GAM run on CrV₂S₆ (C2/m, monoclinic), 2D slab, 1 layer finished: density of states within about 0.2 eV of the Fermi level = 0.502 states/eV per atom, spin polarisation near the Fermi level = 88.27 %, largest spin moment on one atom = 2.822 μB
r²SCAN+SOC run on Np (neptunium) (P4/nmm, tetragonal), (100) surface, 4.6 Å film finished: density of states within about 0.2 eV of the Fermi level = 3.254 states/eV per atom
HSE run on Pd₄PtMg(010) surface (Cmmm, orthorhombic), 5.8 Å film finished: density of states within about 0.2 eV of the Fermi level = 0.728 states/eV per atom
HSE run on Mg4PdAl, (100) film, about 10 Å thick, with Ag for the outermost Mg (remark: doubtful) finished: density of states within about 0.2 eV of the Fermi level = 0.291 states/eV per atom
r²SCAN run on CuRh(110) surface (I4₁/amd, tetragonal), 11.7 Å film finished: density of states within about 0.2 eV of the Fermi level = 1.231 states/eV per atom
HSE run on Cu₅AgPt₄, (101)-oriented film, about 8 Å thick ({501} on the underlying tetragonal axes) finished: density of states within about 0.2 eV of the Fermi level = 0.351 states/eV per atom
r²SCAN+D3(BJ)-ATM run on Mg5Pd4Sn (P4/mmm) finished: density of states within about 0.2 eV of the Fermi level = 0.310 states/eV per atom
HISS run on SrMg2PtGa, (100) film, about 9 Å thick finished: density of states within about 0.2 eV of the Fermi level = 0.437 states/eV per atom
vdW-DF-cx run on PdTe (R3m) finished: density of states within about 0.2 eV of the Fermi level = 0.459 states/eV per atom
GGA-PBEsol run on Sc5PSe4 (I4/m) finished: density of states within about 0.2 eV of the Fermi level = 0.505 states/eV per atom, shear modulus (Hill average) = 48.52 GPa, Young's modulus (Hill average) = 123.3 GPa, elastic constant C11 = 177.1 GPa, elastic constant C12 = 52.47 GPa, elastic constant C13 = 32.55 GPa
r²SCAN run on PdNiIn3 (P-3m1), (10-10) surface, 7.7 Å film finished: density of states within about 0.2 eV of the Fermi level = 0.420 states/eV per atom
BEEF-vdW run on Rh₂ZrHf₃(110) surface (P4/mmm, tetragonal), 4.6 Å film finished: density of states within about 0.2 eV of the Fermi level = 0.915 states/eV per atom
LDA run on Zr₃Hf₂N₄(101̄1) surface (P3̄m1, trigonal), 8.2 Å film finished: density of states within about 0.2 eV of the Fermi level = 0.448 states/eV per atom
HSE run on Ga₃RhLa(100) surface (I4mm, tetragonal), 8.6 Å film finished: density of states within about 0.2 eV of the Fermi level = 0.430 states/eV per atom
r²SCAN+rVV10 run on NiCu2Sn4 (C2/m), (010) surface, 6.2 Å film finished: density of states within about 0.2 eV of the Fermi level = 0.500 states/eV per atom
GGA-PBEsol run on Pd₄WV (P4/mmm, tetragonal) finished: density of states within about 0.2 eV of the Fermi level = 0.852 states/eV per atom, shear modulus (Hill average) = 93.42 GPa, Young's modulus (Hill average) = 246.3 GPa, elastic constant C11 = 400.6 GPa, elastic constant C12 = 99.74 GPa, elastic constant C13 = 178.1 GPa
r²SCAN+SOC run on AgYMg₄(001) surface (Pmma, orthorhombic), 22.9 Å film finished: density of states within about 0.2 eV of the Fermi level = 0.553 states/eV per atom
HSE run on Mo₂Ta₆Hf (C2/m, monoclinic) finished: density of states within about 0.2 eV of the Fermi level = 0.772 states/eV per atom
r²SCAN run on SnInCu (P4/nmm, tetragonal) finished: density of states within about 0.2 eV of the Fermi level = 0.384 states/eV per atom
r²SCAN run on CuAg₃Co₂ (P3m1, trigonal) finished: density of states within about 0.2 eV of the Fermi level = 0.432 states/eV per atom, spin polarisation near the Fermi level = -36.95 %, shear modulus (Hill average) = 43.38 GPa, Young's modulus (Hill average) = 117.3 GPa, elastic constant C11 = 221.8 GPa, elastic constant C12 = 125.7 GPa
GGA-PBEsol run on Al₃CuPt₄(100) surface (Fmmm, orthorhombic), 9.9 Å film (remark: doubtful) finished: density of states within about 0.2 eV of the Fermi level = 0.386 states/eV per atom
r²SCAN run on hcp elemental tin(0001) surface (P6₃/mmc, hexagonal), 10.7 Å film finished: density of states within about 0.2 eV of the Fermi level = 0.517 states/eV per atom
HSE run on ScZr8 (I4/mmm) finished: density of states within about 0.2 eV of the Fermi level = 1.206 states/eV per atom
r²SCAN+rVV10 run on CoHf₃Ge₂(100) surface (Pnma, orthorhombic), 5.3 Å film finished: density of states within about 0.2 eV of the Fermi level = 0.755 states/eV per atom
HSE run on IrLi₂Si₃(101̄0) surface (P6₃/mmc, hexagonal), 12.9 Å film finished: density of states within about 0.2 eV of the Fermi level = 0.173 states/eV per atom
HISS run on Ga₄NiTi₅(110) surface (P4/mmm, tetragonal), 5.9 Å film (remark: doubtful) finished: density of states within about 0.2 eV of the Fermi level = 0.429 states/eV per atom
MS-B86bl run on NiIr₄(0001) surface (R3̄m, rhombohedral), 10.7 Å film finished: density of states within about 0.2 eV of the Fermi level = 1.512 states/eV per atom
optB86b-vdW run on InAu(101̄0) surface (P6₃/mmc, hexagonal), 14.9 Å film (remark: doubtful) finished: density of states within about 0.2 eV of the Fermi level = 0.399 states/eV per atom
r²SCAN+SOC run on BaMgPtGe2 (I-4m2) finished: density of states within about 0.2 eV of the Fermi level = 0.389 states/eV per atom
r²SCAN run on NiPtSi(100) surface (P4/nmm, tetragonal), 12.4 Å film finished: density of states within about 0.2 eV of the Fermi level = 0.304 states/eV per atom
HSE run on Sn₆Au₂Mn(001) surface (Immm, orthorhombic), 21.4 Å film finished: density of states within about 0.2 eV of the Fermi level = 0.366 states/eV per atom, spin polarisation near the Fermi level = -0.44 %, largest spin moment on one atom = 3.956 μB
HSE run on Sn₂AgAuCo(112̄0) surface (P3m1, trigonal), 6.5 Å film finished: density of states within about 0.2 eV of the Fermi level = 0.350 states/eV per atom, spin polarisation near the Fermi level = -7.57 %, largest spin moment on one atom = 1.970 μB